Computed values

MoSSe on PtSe2
functional: r2SCAN+rVV10 with HSE06 band edges
remark: this method failed a lab check: barrier for holes
hole barrier from the lower sheet into the upper: -0.212 eV

ZrSSe/PdSe2 vdW heterojunction
functional: r2SCAN+rVV10 with HSE06 band edges
remark: this method failed a lab check: barrier for holes
hole barrier from the lower sheet into the upper: 0.262 eV

ZrSe3/WTeS vdW heterojunction
functional: r2SCAN+rVV10 with HSE06 band edges
remark: this method failed a lab check: barrier for holes
hole barrier from the lower sheet into the upper: -0.258 eV

ZrSeS/BiOI vdW heterojunction
functional: r2SCAN+rVV10 with HSE06 band edges
remark: this method failed a lab check: barrier for holes
hole barrier from the lower sheet into the upper: -0.531 eV

Mo0.75W0.25Te2/MoS2 vdW heterojunction
functional: r2SCAN+rVV10 with HSE06 band edges
remark: this method failed a lab check: barrier for holes
hole barrier from the lower sheet into the upper: -1.18 eV

BN/PtSeTe vdW heterojunction
functional: r2SCAN+rVV10 with HSE06 band edges
remark: this method failed a lab check: barrier for holes
hole barrier from the lower sheet into the upper: 1.98 eV

ZrSSe/ZrSeS vdW heterojunction
functional: r2SCAN+rVV10 with HSE06 band edges
remark: this method failed a lab check: barrier for holes
hole barrier from the lower sheet into the upper: 0.101 eV

Mg(OH)2/In2Se3-tet vdW heterojunction
functional: r2SCAN+rVV10 with HSE06 band edges
remark: this method failed a lab check: barrier for holes
hole barrier from the lower sheet into the upper: 0.165 eV

Ca(OH)2 on MoTeS
functional: r2SCAN+rVV10 with HSE06 band edges
remark: this method failed a lab check: barrier for holes
hole barrier from the lower sheet into the upper: -0.0632 eV

Bi2Te3/GaSe vdW heterojunction
functional: r2SCAN+rVV10 with HSE06 band edges
remark: this method failed a lab check: barrier for holes
hole barrier from the lower sheet into the upper: -0.729 eV

MoTeS/PtSe2 vdW heterojunction
functional: r2SCAN+rVV10 with HSE06 band edges
remark: this method failed a lab check: barrier for holes
hole barrier from the lower sheet into the upper: 0.338 eV

ZrS2/MoTeS vdW heterojunction
functional: r2SCAN+rVV10 with HSE06 band edges
remark: this method failed a lab check: barrier for holes
hole barrier from the lower sheet into the upper: 0.734 eV

PbI2/HfSe3 vdW heterojunction
functional: r2SCAN+rVV10 with HSE06 band edges
remark: this method failed a lab check: barrier for holes
hole barrier from the lower sheet into the upper: 1.11 eV

MoTeS on GaSe
functional: r2SCAN+rVV10 with HSE06 band edges
remark: this method failed a lab check: barrier for holes
hole barrier from the lower sheet into the upper: -0.138 eV

CdCl2/Mo0.5W0.5Te2 vdW heterojunction
functional: r2SCAN+rVV10 with HSE06 band edges
remark: this method failed a lab check: barrier for holes
hole barrier from the lower sheet into the upper: 4.03 eV

HfSeS/MoTeS vdW heterojunction
functional: r2SCAN+rVV10 with HSE06 band edges
remark: this method failed a lab check: barrier for holes
hole barrier from the lower sheet into the upper: -0.0951 eV

MoSSe/WSi2N4 vdW heterojunction
functional: r2SCAN+rVV10 with HSE06 band edges
remark: this method failed a lab check: barrier for holes
hole barrier from the lower sheet into the upper: -0.138 eV

PtSe2/PtSSe vdW heterojunction
functional: r2SCAN+rVV10 with HSE06 band edges
remark: this method failed a lab check: barrier for holes
hole barrier from the lower sheet into the upper: -0.164 eV

Cu2WS4 on BiClTe
functional: r2SCAN+rVV10 with HSE06 band edges
remark: this method failed a lab check: barrier for holes
hole barrier from the lower sheet into the upper: 0.371 eV

PtSeTe on BiOBr
functional: r2SCAN+rVV10 with HSE06 band edges
remark: unreliable, as it has next to no gap; this method failed a lab check: barrier for holes
hole barrier from the lower sheet into the upper: -3.07 eV

Mo0.5W0.5S2 on WS2
functional: r2SCAN+rVV10 with HSE06 band edges
remark: this method failed a lab check: barrier for holes
hole barrier from the lower sheet into the upper: 0.228 eV

MgPSe3 on HfS2
functional: r2SCAN+rVV10 with HSE06 band edges
remark: this method failed a lab check: barrier for holes
hole barrier from the lower sheet into the upper: -0.267 eV

PtSSe/WSTe vdW heterojunction
functional: r2SCAN+rVV10 with HSE06 band edges
remark: this method failed a lab check: barrier for holes
hole barrier from the lower sheet into the upper: 1.30 eV

CH/WSe2 vdW heterojunction
functional: r2SCAN+rVV10 with HSE06 band edges
remark: this method failed a lab check: barrier for holes
hole barrier from the lower sheet into the upper: 0.163 eV

InOBr/Mo0.5W0.5Se2 vdW heterojunction
functional: r2SCAN+rVV10 with HSE06 band edges
remark: this method failed a lab check: barrier for holes
hole barrier from the lower sheet into the upper: 2.49 eV

WSi2N4/MgPSe3 vdW heterojunction
functional: r2SCAN+rVV10 with HSE06 band edges
remark: this method failed a lab check: barrier for holes
hole barrier from the lower sheet into the upper: -0.855 eV

SnS/GeI2 vdW heterojunction
functional: r2SCAN+rVV10 with HSE06 band edges
remark: this method failed a lab check: barrier for holes
hole barrier from the lower sheet into the upper: -1.19 eV

MgPSe3/In2Se3-oct vdW heterojunction
functional: r2SCAN+rVV10 with HSE06 band edges
remark: this method failed a lab check: barrier for holes
hole barrier from the lower sheet into the upper: -0.270 eV

ZrSe2 on MoTe2
functional: r2SCAN+rVV10 with HSE06 band edges
remark: this method failed a lab check: barrier for holes
hole barrier from the lower sheet into the upper: 0.768 eV

SnSb2Te4 on WS2
functional: r2SCAN+rVV10 with HSE06 band edges
remark: this method failed a lab check: barrier for holes
hole barrier from the lower sheet into the upper: -0.810 eV

MgAl2S4/PtTe2 vdW heterojunction
functional: r2SCAN+rVV10 with HSE06 band edges
remark: this method failed a lab check: barrier for holes
hole barrier from the lower sheet into the upper: 1.44 eV

PtSeS/SnSb2Te4 vdW heterojunction
functional: r2SCAN+rVV10 with HSE06 band edges
remark: this method failed a lab check: barrier for holes
hole barrier from the lower sheet into the upper: 1.36 eV